| compound | space group | method | result | measured |
|---|---|---|---|---|
| AuCuPtMg3Y3 | P-6 | r2SCAN | cell volume per atom 21.7 Å³/atom | - |
| Bi2Ge3S6 | R3m | r2SCAN+rVV10 | bare plasma frequency ωpl 1.34 eV; root-mean-square Fermi velocity 3.13 ×10⁵ m/s; electrical resistivity times electron MFP 85.9 ×10⁻¹⁶ Ω m²; minimum plasma frequency 0.57 eV; highest plasma frequency ωp in any direction 1.60 eV; ρλ product along the best axis 61.1 ×10⁻¹⁶ Ω m² | - |
| Ag3Mn3TiS8 | R-3m | r2SCAN | electronic density of states at the Fermi level N(EF) 0.22 per eV per atom | - |
| GaCu4Ca2Ge3 | P-4m2 | r2SCAN | occupation n_3d per Cu atom 9.7; mean energy of the filled copper 3d states measured from the Fermi level -3.44 eV; occupation n_4s per Ga atom 1.4; mean energy of the filled gallium 4s states measured from the Fermi level -6.35 eV; occupation n_4p per Ga atom 2.5; mean energy of the filled gallium 4p states measured from the Fermi level -3.28 eV | - |
| ReCsCl6 | R-3 | r2SCAN | Curie point temperature 179 K; magnetic transition temperature from mean-field theory (MFT) 246 K; Weiss temperature θW 246 K; magnon bandwidth 125 meV | - |
| ZnRhZr | Cmcm | r2SCAN | ε2 at 3 eV excluding the intraband (Drude) term 18; ε2 at 5 eV excluding the intraband (Drude) term 11 | - |
| Ni4FeNb | F-43m | r2SCAN | local magnetic moment on Nb -0.43 μB; local magnetic moment on Fe 3.04 μB; local magnetic moment on Ni 0.36 μB | - |
| Ag3RbBr4 | I-42m | HSE06 | calculated smallest direct band-gap energy Eg,dir 2.30 eV; calculated band gap with SOC 1.94 eV | - |
| Na2S4O6·2H2O | C2 | r2SCAN shifted to the HSE06 gap | long-wavelength refractive index 1.68; electronic contribution to the dielectric constant 2.81; refractive index n (λ = 589 nm) 1.70; long-wavelength Δn 0.150; optical birefringence at 589 nm 0.168; Vd 34 | - |
| CdKRb2F6 | P21/c | HSE06 | calculated smallest direct band-gap energy Eg,dir 0.53 eV | - |
| BaIr | P63/mmc | r2SCAN | principal component of the electric field gradient at the barium site 10.0 ×10²¹ V/m²; asymmetry parameter of the electric field gradient at Ba 0.00; Ba quadrupolar coupling constant CQ (absolute value) 57.3 MHz; highest-frequency Ba NQR line 28.6 MHz | - |
| YCaSe2 | P4/mmm | r2SCAN | cell volume per atom 24.7 Å³/atom | - |
| Hf5Co4Cu | P4/mmm | r2SCAN | B0 147 GPa | - |
| Mo3VNb | Cmcm | r2SCAN | L* 83; CIELAB a* (+ red, − green) -1; CIE 1976 b* coordinate 1; chroma in the CIE L*a*b* colour space 2 | - |
| In4SnSe8 | R3m | r2SCAN+rVV10 | bulk/shear modulus ratio 2.96; longitudinal speed of sound 3.47 km s⁻¹; shear-wave speed cs 1.68 km s⁻¹; average sound velocity 1.88 km s⁻¹; Debye characteristic temperature 187 K; minimal lattice thermal conductivity (k_min) 0.42 W/(m·K) | - |
| Y2GeCl2 | P-3m1 | r2SCAN+rVV10 | effective hole mass parallel to the ab plane 0.69 m_0; hole effective mass along c 19 m_0 | - |
| Ba2PbB2S6 | C2/m | r2SCAN+rVV10 | occupation n_5p per Ba atom 6.0; DOS-weighted average of E − E_VBM over occupied Ba 5p states -12.54 eV; occupation n_6s per Pb atom 1.9; DOS-weighted average of E − E_VBM over occupied Pb 6s states -7.15 eV; occupation n_6p per Pb atom 1.5; occupation n_2p per B atom 2.3 | - |
| rhombohedral C60 polymer (C) | - | r2SCAN+rVV10 | CBM effective mass 1.50 m_0 | C (diamond, Fd-3m): electron mass = 0.386 m_e (single crystal, conductivity, time-resolved cyclotron resonance) |
| RuTbGe | Pnma | r2SCAN | stiffness matrix element C11 202 GPa; stiffness matrix element C12 86.9 GPa; stiffness matrix element C13 90.9 GPa; stiffness matrix element C22 203 GPa; stiffness matrix element C23 124 GPa; stiffness matrix element C33 181 GPa | - |
| CaSeO4·2H2O | C2/c | r2SCAN+rVV10 shifted to the HSE06 gap | long-wavelength refractive index 1.61; electronic contribution to the dielectric constant 2.59; refractive index n (λ = 589 nm) 1.62; long-wavelength Δn 0.020; optical birefringence at 589 nm 0.022; Vd 63 | - |
| BaAu3Sn | I4mm | r2SCAN | optical reflectivity R at 450 nm 53 %; optical reflectivity R at 550 nm 63 %; optical reflectivity R at 633 nm 63 %; optical reflectivity R at 650 nm 65 % | - |
| ZnPd2Zr3 | P4mm | r2SCAN | Zr-4d N(EF) per eV per Zr atom 0.79; Pd-4d N(EF) per eV per Pd atom 0.21; Zn-3d N(EF) per eV per Zn atom 0.012 | - |
| C26H38N4NiO4 | P-1 | r2SCAN+rVV10 | occupation n_2p per N atom 3.3; DOS-weighted average of E − E_VBM over occupied N 2p states -5.21 eV; occupation n_1s per H atom 0.7; DOS-weighted average of E − E_VBM over occupied H 1s states -6.30 eV; occupation n_3d per Ni atom 8.3; DOS-weighted average of E − E_VBM over occupied Ni 3d states -1.91 eV | - |
| C5H11NO2 | Pnma | r2SCAN | Eg (r2SCAN, no SOC) 5.40 eV | - |
| LaAu4Al8Si | P4mm | r2SCAN | La-5d N(EF) per eV per La atom 0.59; La-4f N(EF) per eV per La atom 0.12; Au-5d N(EF) per eV per Au atom 0.045; Al-3p N(EF) per eV per Al atom 0.23; Si-3p N(EF) per eV per Si atom 0.20 | - |
| VEuSi2O7 | C2 | r2SCAN+U | average atomic basin volume of europium from Bader analysis 15.6 Å3; average atomic basin volume of vanadium from Bader analysis 7.9 Å3; average atomic basin volume of silicon from Bader analysis 2.8 Å3; average atomic basin volume of oxygen from Bader analysis 14.3 Å3 | - |
| AlLi2H5 | Cmcm | r2SCAN | average atomic basin volume of lithium from Bader analysis 3.6 Å3; average atomic basin volume of aluminum from Bader analysis 4.5 Å3; average atomic basin volume of hydrogen from Bader analysis 12.7 Å3 | - |
| NiTh2B10 | Pbam | r2SCAN | shear modulus μ 165 GPa; modulus of elasticity in tension 393 GPa; ν 0.19; ρ_calc 7.94 g/cc; bulk modulus under hydrostatic loading 213 GPa; universal anisotropy index (5G_V/GR + KV/KR − 6) 0.25 | - |
| Cu3CaS3 | R-3 | r2SCAN | enthalpy of formation -0.86 eV per atom | - |
| CuAg2SiSe4 | I-4 | r2SCAN | cell volume per atom 23.4 Å³/atom | - |
| Y6SbP2Se3 | C2/m | r2SCAN | average atomic basin volume of yttrium from Bader analysis 15.9 Å3; average atomic basin volume of antimony from Bader analysis 38.3 Å3; average atomic basin volume of phosphorus from Bader analysis 31.5 Å3; average atomic basin volume of selenium from Bader analysis 33.1 Å3 | - |
| Cr4MgCu2S8 | R-3m | r2SCAN | Mg quadrupolar coupling constant CQ (absolute value) 7.16 MHz; highest-frequency Mg NQR line 2.15 MHz | - |